First-principles data

Within DFT-HSE06, AgCd2AlSe4 [Cm] (+1.5% uniaxial strain along [100]) is found to have a calculated E_g^dir of 1.185 eV, an energy difference ΔE with respect to the unstrained lattice of 0.949 meV per atom and a σ_uniaxial (tensile > 0) of 0.722 GPa. monoclinic Ta2PdS6 [No. 12] (+1% biaxial strain in the (100) plane) was studied in HSEsol, where its calculated E_g^dir equals 0.787 eV. Within DFT-HSE06, trigonal Li2CdSTe [No. 156] (+4.5% biaxial strain in the (0001) plane, other dimensions held) is found to have a calculated E_g^dir of 2.313 eV, a hole effective mass (harmonic mean over directions) of 0.365 m0, an energy difference ΔE with respect to the unstrained lattice of 20.75 meV per atom and a mean biaxial stress (tension positive) of 3.060 GPa. Within DFT (LDA), monoclinic HSbTe2 [No. 12] (remark: doubtful: the gap is so narrow that the bands may be crossed or inverted) is found to have a calculated E_g^dir of 0.489 eV. Within GW (G0W0 from r2SCAN), monoclinic BaGe3Te4 [No. 6] is found to have a calculated E_g^dir of 1.028 eV and a median energy of optical transitions of 3.313 eV. Within DFT-PBEsol, rhombohedral Cd3Al2O6 [No. 160] (on the lattice of Mg3Al2O6) is found to have a calculated E_g^dir of 0.434 eV. Within DFT-HSE06, tetragonal Ba5Hf4O13 [No. 139] is found to have a calculated E_g^dir of 5.328 eV. Within TM, trigonal C6H16ClN [No. 159] is found to have a calculated E_g^dir of 5.866 eV. Within DFT-PBEsol, ilmenite-type CuVO3 [No. 148] (+3% uniaxial strain along [0001]) is found to have a calculated E_g^dir of 0.719 eV. Within HSE06+D3, orthorhombic Br3F [No. 36] (at 6 GPa) is found to have a calculated E_g^dir of 2.800 eV and a hole effective mass (harmonic mean over directions) of 1.341 m0. CdSiP2 chalcopyrite (+1.5% biaxial strain in the (001) plane, other dimensions held) was studied in TASK, where its calculated E_g^dir equals 2.119 eV. In experiments on unstrained CdSiP2 (chalcopyrite, I-42d), the smallest direct gap is 2.75 eV (300 K, A, B, C transitions unresolved, electroreflectance). Sr2CdZnO2Te2 [P3m1] was studied in DFT-HSE06, where its calculated E_g^dir equals 2.181 eV, its hole effective mass (harmonic mean over directions) equals 0.356 m0, its isotropic shear modulus μ (Hill approximation) equals 23.35 GPa, its Hill Young's modulus E_H equals 60.18 GPa, its C11 equals 87.82 GPa and its C12 equals 38.61 GPa. Within GW (G0W0 from r2SCAN), triclinic Al3In3Se2S4 [No. 1] is found to have a calculated E_g^dir of 1.043 eV. tetragonal Cs2Ca2AsSb [No. 99] (on the lattice of Cs2Sr2AsSb) was studied in DFT-HSE06, where its calculated E_g^dir equals 1.996 eV. Within DFT-HSE06, SnO [I4/m] (+2.4% biaxial strain in the (100) plane, other dimensions held) is found to have a calculated E_g^dir of 2.148 eV. Experiment gives unstrained SnO (P4/nmm) a smallest direct gap of 2.27 eV. Within QSGW, rhombohedral Cd2AlBiO6 [No. 146] is found to have a calculated E_g^dir of 2.796 eV. Within DFT-r2SCAN, orthorhombic Ca2OS [No. 59] is found to have a calculated E_g^dir of 2.902 eV. Within DFT-r2SCAN, monoclinic RbKLiP [No. 11] is found to have a calculated E_g^dir of 1.499 eV. Within r2SCAN+D3(BJ), Li2N2C2SO [Pm] is found to have a calculated E_g^dir of 4.834 eV. Within ωB97X, monoclinic LiCdBr3 [No. 12] is found to have a calculated E_g^dir of 8.681 eV. Within mBJ, cubic NaBaHfNbO6 [No. 216] is found to have a calculated E_g^dir of 3.487 eV. In3Ga3P2As4 [P3m1] (+2.4% biaxial strain in the (11-20) plane) was studied in N12-SX, where its calculated E_g^dir equals 0.521 eV. ZrSnSe2S2 [P-4] (+2.4% biaxial strain in the (110) plane) was studied in HSE06@PBE, where its calculated E_g^dir equals 1.992 eV. Li9NSe3 [Pm-3m] (on the lattice of Li9NS3) was studied in DFT-r2SCAN, where its calculated E_g^dir equals 2.701 eV.